Simulation summary

[r²SCAN+rVV10, averaged at 300 K] AlPb2SbO6 (Fm-3m): average hole effective mass = 0.70 mₑ
[r²SCAN, averaged at 300 K] SnInF3 (R-3): average hole effective mass = 0.82 mₑ
[r²SCAN, averaged at 300 K] InTlF6 (R-3): average hole effective mass = 4.74 mₑ
[r²SCAN+rVV10, averaged at 300 K] PbGeO3 (R-3): average hole effective mass = 0.99 mₑ